DFT results

compound  case  theory  remark  result
butanal adsorbed on bare Cu2O(111)  coverage 0.81 per nm², intact  r2SCAN+rVV10  -  adsorbate net charge from Bader analysis 0.00 e; VL shift upon adsorption -1.05 eV
a-GaZnO (Ga:Zn = 2:1)  Ga atom (bonded to 5 O at 1.87 to 2.19 Å), sample 1, generated by quenching, no defect introduced  DFT-r2SCAN  such values missed their lab check; a learned potential made the glass  ⁷¹Ga quadrupolar coupling constant C_Q 8.2 MHz; electric-field-gradient (EFG) asymmetry η 0.40